[LDA] ZrMnIrGe (F-43m): Poisson's ratio (Hill average) = 0.348, longitudinal speed of sound in a polycrystal = 5.288 km/s, transverse speed of sound in a polycrystal = 2.553 km/s, elastic Debye temperature = 352.4 K
[GGA-PBEsol] Mo7Ru (Im-3m), using the V7Ru cell parameters: Poisson's ratio (Hill average) = 0.348, longitudinal speed of sound in a polycrystal = 7.803 km/s, transverse speed of sound in a polycrystal = 3.763 km/s, elastic Debye temperature = 537.1 K
[GGA-PBEsol] Rb3RhH6 (Fm-3m): Poisson's ratio (Hill average) = 0.249, longitudinal speed of sound in a polycrystal = 3.459 km/s, transverse speed of sound in a polycrystal = 2.000 km/s, elastic Debye temperature = 262.3 K
[GGA-PBEsol] CsAsCl6 (F-43m), on the lattice of CsVCl6: Poisson's ratio (Hill average) = 0.341, longitudinal speed of sound in a polycrystal = 2.019 km/s, transverse speed of sound in a polycrystal = 0.993 km/s, elastic Debye temperature = 104.9 K
[GGA-PBEsol] Ba2IrNiO6 (Fm-3m) (remark: doubtful): Poisson's ratio (Hill average) = 0.298, longitudinal speed of sound in a polycrystal = 5.452 km/s, transverse speed of sound in a polycrystal = 2.923 km/s, elastic Debye temperature = 417.0 K
[GGA-PBEsol] LiVOsSn (F-43m), using the LiNbOsSn cell parameters: Poisson's ratio (Hill average) = 0.353, longitudinal speed of sound in a polycrystal = 4.326 km/s, transverse speed of sound in a polycrystal = 2.062 km/s, elastic Debye temperature = 276.5 K
[r²SCAN] RhCoCdAl (F-43m): Poisson's ratio (Hill average) = 0.331, longitudinal speed of sound in a polycrystal = 5.460 km/s, transverse speed of sound in a polycrystal = 2.742 km/s, elastic Debye temperature = 379.5 K
[r²SCAN] K2PdH6 (Fm-3m): Poisson's ratio (Hill average) = 0.263, longitudinal speed of sound in a polycrystal = 3.578 km/s, transverse speed of sound in a polycrystal = 2.029 km/s, elastic Debye temperature = 272.7 K
[GGA-PBEsol] CaInBr6 (Fm-3m): Poisson's ratio (Hill average) = 0.375
[GGA-PBEsol] Li2MgSn (F-43m): Poisson's ratio (Hill average) = 0.216, longitudinal speed of sound in a polycrystal = 4.662 km/s, transverse speed of sound in a polycrystal = 2.805 km/s, elastic Debye temperature = 345.4 K
[LDA] B1 InN: Poisson's ratio (Hill average) = 0.257, longitudinal speed of sound in a polycrystal = 6.237 km/s, transverse speed of sound in a polycrystal = 3.567 km/s, elastic Debye temperature = 509.7 K [measured: InN (wurtzite, P63mc): Debye temperature = 660 K (calorimetric, calorimetry)]
[r²SCAN] LaPt4Ag (F-43m): Poisson's ratio (Hill average) = 0.332, longitudinal speed of sound in a polycrystal = 4.085 km/s, transverse speed of sound in a polycrystal = 2.047 km/s, elastic Debye temperature = 258.2 K
[r²SCAN] HfB12 (Fm-3m): Poisson's ratio (Hill average) = 0.160, longitudinal speed of sound in a polycrystal = 10.17 km/s, transverse speed of sound in a polycrystal = 6.473 km/s, elastic Debye temperature = 1073 K
[r²SCAN] L12 HfPt3 (Pm-3m): Poisson's ratio (Hill average) = 0.293, longitudinal speed of sound in a polycrystal = 4.574 km/s, transverse speed of sound in a polycrystal = 2.475 km/s, elastic Debye temperature = 325.8 K
[LDA] CaIn (Pm-3m), using the CaLi cell parameters (remark: doubtful): Poisson's ratio (Hill average) = 0.232
[PET-OMat-S (machine-learned potential)] CsCl-type VRu, starting from the P4/mmm structure: Poisson's ratio (Hill average) = 0.363, longitudinal speed of sound in a polycrystal = 5.850 km/s, transverse speed of sound in a polycrystal = 2.716 km/s, elastic Debye temperature = 381.7 K
[r²SCAN] NbIrCu4 (F-43m): Poisson's ratio (Hill average) = 0.314, longitudinal speed of sound in a polycrystal = 5.446 km/s, transverse speed of sound in a polycrystal = 2.838 km/s, elastic Debye temperature = 405.9 K
[r²SCAN] ScAgLiAl (F-43m): Poisson's ratio (Hill average) = 0.227, longitudinal speed of sound in a polycrystal = 5.768 km/s, transverse speed of sound in a polycrystal = 3.428 km/s, elastic Debye temperature = 441.0 K
[r²SCAN] Zr5SnN8 (F-43m): Poisson's ratio (Hill average) = 0.298, longitudinal speed of sound in a polycrystal = 7.530 km/s, transverse speed of sound in a polycrystal = 4.040 km/s, elastic Debye temperature = 562.9 K
[GAM] CaSiS3 (Pm-3m): Poisson's ratio (Hill average) = 0.273, longitudinal speed of sound in a polycrystal = 6.552 km/s, transverse speed of sound in a polycrystal = 3.661 km/s, elastic Debye temperature = 452.2 K
[r²SCAN] VFeCoAu (Pmmm) (remark: doubtful): Poisson's ratio (Hill average) = 0.252, longitudinal speed of sound in a polycrystal = 4.576 km/s, transverse speed of sound in a polycrystal = 2.635 km/s, elastic Debye temperature = 364.9 K
[vdW-DF-cx] Mg6PbO8 (Fm-3m): Poisson's ratio (Hill average) = 0.210, longitudinal speed of sound in a polycrystal = 6.994 km/s, transverse speed of sound in a polycrystal = 4.237 km/s, elastic Debye temperature = 625.6 K
[GGA-PBEsol] Ir3CuN (Pm-3m): Poisson's ratio (Hill average) = 0.361, longitudinal speed of sound in a polycrystal = 4.943 km/s, transverse speed of sound in a polycrystal = 2.304 km/s, elastic Debye temperature = 329.7 K
[LDA] pyrite IrS2: Poisson's ratio (Hill average) = 0.283, longitudinal speed of sound in a polycrystal = 5.933 km/s, transverse speed of sound in a polycrystal = 3.262 km/s, elastic Debye temperature = 438.5 K
[GGA-PBEsol] TiRu4In (F-43m): Poisson's ratio (Hill average) = 0.381, longitudinal speed of sound in a polycrystal = 5.508 km/s, transverse speed of sound in a polycrystal = 2.415 km/s, elastic Debye temperature = 326.6 K